Computed values

With r2SCAN meta-GGA, we obtain for MoC (10-10) in P-6m2 (outermost carbon atom on the C-terminated face of a relaxed 17.7 Å WC-type slab, 1×1 surface unit cell, cut between layers 1.68 Å apart, back face Mo-terminated) an outward displacement from the ideal bulk position of -0.24 Å, an in-plane displacement from the bulk position of 0.00 Å, a Bader charge of -1.08 e and a d_min(C-Mo) of 2.11 Å.
Calculations on nitrogen on the oxygen site near the interface of a-SiO2 on a-InGaZnO4 (5.5 Å from interface 1 in a-SiO2, coordinated by 2 Si) with HSE06 hybrid DFT (remark: one site in one model; this method missed its lab check) yield a 14N isotropic hyperfine interaction at the main spin-bearing atom, charge state +3 of 46.7 MHz.
With r2SCAN ΔSCF on r2SCAN+rVV10 geometries, we obtain for a C atom (in C4H12NO3Si; bonded to 3 H and C; one of 3 alike) of the adsorbed product of the step O-SiH2(NHtBu)* + O3 → O-SiH(NHtBu)(OOOH)* (earlier: SiH2(NHtBu)2 binds at O-H and loses NHtBu as tBuNH2) on α-cristobalite SiO2(101) surface with 4.9 single silanol groups per nm² (adsorbate coverage of 0.61 per nm²) (remark: its lab check passed, but had no case like this; the product may have lower forms) a C 1s core-level binding energy (CLBE, from the surface's pre-adsorption vacuum level, aligned to one measured peak) of 290.24 eV.
With r2SCAN meta-GGA, we obtain for an O atom (bonded to 2 In and 1 Zn; 2.42 Å from the defect) at an O vacancy holding one H (charge +1; as H on metal; the missing O was bonded to 1 Ga and 3 Zn; nearest metals Ga at 1.8 Å, Zn at 2.1 Å, Zn at 2.4 Å, Zn at 2.5 Å and In at 3.2 Å) in a-In–Ga–Zn–O with cation ratio In:Ga:Zn = 3:2:1 (remark: not checked against measurements; a learned potential made the glass; without the cell's charged background, about 0.2 eV higher per unit of positive charge; with the core hole its sign may differ) an initial-state oxygen 1s core-electron binding energy minus its mean value in the film without defects of -0.56 eV and an initial-state O 1s core-level binding energy shift relative to the same atom in the defect-free structure of 0.25 eV.
Calculations on Ru(EtCp)2 adsorbed on Ru(10-15) precovered with 5.9 NH per nm² (simulation cell of 1.69 nm² in the surface plane) with rev-vdW-DF2 (remark: the layer rearranges into a higher form than its reference, and a lower one may exist; an adsorbate's ring lies on the surface, and has nearly left its metal; an adsorbed state may be short-lived; the search may have missed a lower arrangement of the layer) yield a net Bader charge of the adsorbate of -0.43 e, an adsorption-induced work function change of -0.63 eV and a top harmonic vibrational frequency of the adsorbed species of 3116 cm^-1.
With r2SCAN meta-GGA, we obtain for Mg:ZrO2, tetragonal P42/nmc, 3.12% cation-site substitution with 1.56% compensating and 1.56% additional uncompensated O-site vacancies (stress-free, Zr31MgO62 SQS supercell, one configuration) (remark: the same calculation in r2SCAN+rVV10 missed its lab check) an energy referenced to the polar Pca21 structure of 16.5 meV per formula unit.
With r2SCAN meta-GGA, we obtain for a Si dangling bond (backed by one Ge, one O and one Si) near the interface of HfO2/SiO2 on Si0.5Ge0.5(001) strained to Si (0.7 Å into the Si0.5Ge0.5 from interface 1, the upper (001) face of Si0.5Ge0.5 against SiO2, total charge 0, reaction: among the atoms of Si• + H2S, a step that breaks Ge-Si, Hf-S and S-H and forms Si-H and Si-S) (remark: one path at one site in one model; not checked against measurements) a ΔE_rxn of 0.05 eV.
With LAK on r2SCAN geometries, we obtain for a Zn atom (neighbours O at 1.89, 1.91 and 2.05 Å; H at 1.82 Å; nearest metal Zn at 3.17 Å; 1.82 Å from the defect) at an O vacancy with one H 2.7 Å away (charge 0; as H on metal; the missing O was bonded to 1 In, 1 Ga and 1 Zn; the metals nearest to the vacant site are In at 2.0 Å, Zn at 2.1 Å, Zn at 2.3 Å, Zn at 3.1 Å and In at 3.2 Å) in InGaZnO4 with an amorphous structure (remark: a learned potential made the glass; the structure isn't a minimum in HSE06; it may ionize in a larger cell; this form is never the stable one in HSE06) a s contribution to the local spin moment in the PAW sphere of 0.002 electrons, a spin-up minus spin-down p occupancy of the atom's PAW sphere of 0.009 electrons and a d-orbital spin population in the atom's PAW sphere of 0.004 electrons.